compound; symmetry; case; method; remark; theoretical band-gap energy [eV]
indium niobium carbide InNbC2; P63mc, No. 186; -; RPBE; -; 0.5
magnesium zinc oxide MgZn5O6; P-3m1, No. 164; uniaxial strain ∥ [11-20]: -3%, transverse dimensions constant; PBEsol0; -; 3.6
Ta-Cu-Al compound TaCuAl2; I-4m2, No. 119; -; PBE; -; 0.0
Ni-Cu-Sn compound Ni2CuSn; Ama2, No. 40; -; LAK; -; 0.0
indium scandium sulfide InScS3; -; freestanding sheet; HSEsol; -; 1.5
gold sulfide Au2S; Pn-3m, No. 224; at 3 GPa; PBEsol; -; 1.8
Pb4Mg2S5Se; P3m1, No. 156; lattice parameters set to Mg2Hg4S5Se values; MS2; -; 0.7
Ge3Si; P3m1, No. 156; -; PBE; doubtful: so small a gap may close between the k-points; 0.1